Calculated properties

[r²SCAN] V2CrCuO8 (space group C2/m): net spin moment = 0.08 μB per atom
[GGA-PBEsol] PdNi (space group P-6m2): net spin moment = 0.53 μB per atom
[GGA-PBE] CoLu2Ge4 (space group Cmcm): net spin moment = 0.00 μB per atom
[revTPSS] Fe3Mo3ZrGe6 (space group Cmm2) (remark: not the ground state): net spin moment = 0.56 μB per atom
[r²SCAN] CrRbOF3 (space group Pbam): net spin moment = 0.00 μB per atom
[HSE] NiCrBr6, free-standing 2D crystal: net spin moment = 0.25 μB per atom
[GGA-PBE] Co3Mn3AsP2 (space group P-62m), shear strain of +2.25% between the [1-100] and [11-20] directions: net spin moment = 1.02 μB per atom
[GGA-PBEsol] V3WO8 (space group Cmmm): net spin moment = 0.41 μB per atom